With PET-OMAD-S (machine-learned potential), we obtain for Ga8PAs6Sb (Pmm2) (+2% biaxial strain in the (001) plane) a strain energy Es of 5.396 meV per atom and a direction-averaged in-plane stress σip (positive for tension) of 1.827 GPa.
With PET-MAD-S 1.6 (machine-learned potential), we obtain for a two-dimensional crystal of HfZrSe2Te2 (-1% uniaxial strain along a shortest lattice vector) a strain energy Es of 0.691 meV per atom and a uniaxial stress as force per unit width (positive for tension) of -0.511 N/m.